Cu_In with added H near the a-HfO2/a-In2O3 interface, 3.2 Å into the amorphous In2O3 from interface 1 by TASK (remark: one site in one model; a metastable level in HSE06; the glass itself may hold the carrier; its depth differs with its charge; not checked against measurements) → ε(+1/0) − E_VBM, a-In2O3 1.03 eV